{"formula": "As2Se2S", "sg": "C2/m", "xc": "r2SCAN+rVV10", "computed band gap [eV]": 0.8, "expt.": "As2Se2S (amorphous): optical gap = 1.62 eV (298 K, glass; edge at 15% transmission, 0.178 cm thick (absorption about 8 cm-1), optical transmission)"}
{"formula": "AgGeH2F8", "sg": "P-1", "xc": "r2SCAN+rVV10", "computed band gap [eV]": 1.3}
{"formula": "Gd0.25Y0.75VO3", "sg": "Pnma", "case": "randomly substituted solid solution", "xc": "HSE06 hybrid DFT", "computed band gap [eV]": 2.4}
{"formula": "Al2.533Y1.467C3", "sg": "R-3m", "case": "random alloy", "xc": "HSE06 hybrid DFT", "remark": "The cell didn't keep the structure that is given, since its atoms moved up to 1.5 Å from their sites, so its values are those of a distorted form", "computed band gap [eV]": 1.3}